Computed values

According to HSE06, the (100) surface of lutetium scandium oxide in Pnma (thickness t = 8.4 Å) has a calculated E_gap of 4.45 eV.